First-principles data

Crystal  Space group  observed  Method  Result
Ni3InP5  P212121  -  r2SCAN+rVV10  density 5.71 g/cm³; energy above competing phases 162 meV/atom; cohesive energy 4.19 eV/atom; states at Fermi level 0.29 per eV per atom
In3WO6  P-1  -  r2SCAN+rVV10  density 7.36 g/cm³; energy above competing phases 41 meV/atom; cohesive energy 5.22 eV/atom
Y2Mn2Te5  P-4m2  -  r2SCAN+rVV10  density 5.15 g/cm³; energy above competing phases 36 meV/atom; cohesive energy 4.28 eV/atom
BeCo2O4  Fd-3m  -  r2SCAN  density 5.62 g/cm³; energy above competing phases 18 meV/atom; cohesive energy 5.30 eV/atom
Sr2Cu2IrO5  I4/mmm  -  r2SCAN  density 7.38 g/cm³; cohesive energy 4.90 eV/atom; states at Fermi level 0.226 per eV per atom
Nb2Te  P4/nmm  -  r2SCAN+rVV10  density 8.03 g/cm³; energy above competing phases 3 meV/atom; cohesive energy 5.70 eV/atom; states at Fermi level 0.74 per eV per atom
PrCoO3  Pnma  density 7.575 g/cm³ (perovskite, from unit-cell volume)  r2SCAN+U  density 7.22 g/cm³; energy above competing phases -32 meV/atom
LaVF7  P21  -  r2SCAN+U+rVV10  density 4.16 g/cm³; energy above competing phases 16 meV/atom